Calculated properties

When Te3P4 (R-3m, no. 166) (keeping the Te3As4 lattice) is calculated with rev-vdW-DF2 (remark: doubtful: a control may not isolate what it is meant to, or may not be quite as described), the density of states N(E) averaged over approximately EF ± 0.4 eV is 0.337 states/eV per atom.
We ran DFT-PBEsol on CoPt4 (I4/mmm, no. 139) (AFM, alternating (110) planes) and found that its density of states N(E) averaged over approximately EF ± 0.4 eV is 1.591 states/eV per atom, its largest on-site spin moment is 1.516 μ_B and its relative energy (reference: run with ferromagnetic initial moments) is 221.4 meV per Co atom.
We ran DFT-PBEsol on TiVO4 (Pmn21) (on the lattice of VWO4) and found that its density of states N(E) averaged over approximately EF ± 0.4 eV is 0.263 states/eV per atom, its spin polarization around the Fermi energy is 85.82 %, its modulus of rigidity (Hill average) is 59.67 GPa, its Hill-averaged Young's modulus is 149.4 GPa, its largest on-site spin moment is 0.838 μ_B and its Poisson's ratio (Voigt–Reuss–Hill average) is 0.252.
When Li7Mg5Ni4Ag2 (Cm, no. 8) (+1% (001) biaxial strain) is calculated with SOGGA11, the density of states N(E) averaged over approximately EF ± 0.4 eV is 0.447 states/eV per atom.
When HgSnBi2 (P4/mmm) is calculated with r2SCAN+SOC, the density of states N(E) averaged over approximately EF ± 0.4 eV is 0.472 states/eV per atom.
When Sn2CdS3 (I4/mmm) (I4mm order) is calculated with rVV10, the density of states N(E) averaged over approximately EF ± 0.4 eV is 0.082 states/eV per atom.
We ran PBEsol+SOC on MoWB (P4/mbm) and found that its density of states N(E) averaged over approximately EF ± 0.4 eV is 0.579 states/eV per atom.
When ScIn2SiS2 (C2/c) (at 1 GPa) is calculated with DFT (LDA), the density of states N(E) averaged over approximately EF ± 0.4 eV is 0.266 states/eV per atom.